Computed values

diamond cubic Si in Fd-3m, interstitial H next to interstitial O, charge 0, spin 1/2, about Cs symmetry, nucleus: Si with 4 Si at 2.34 to 2.36 Å, 5.67 Å from the atom with the most spin by PBEsol on HSE06 geometries (remark: this charge is never the stable one; probably depends on the cell's size; the isotropic part lacks core polarization) -> A_iso(²⁹Si) -24.4 MHz, ²⁹Si anisotropic HFCC A_aniso (A∥ = A_iso + 2A_aniso) -0.29 MHz